DFT results

ωB97M-V/SMD//B3LYP-D4 with 12 explicit outer waters gives aqueous [Ce(C2H3O2)(OH)(H2O)5]⁺ (dodecahedral, doublet, ligand bound by 2 carboxyl O; ligand, in any protonation state: acetate) an intrinsic atomic orbital charge summed over the explicit outer waters of 0.07 e.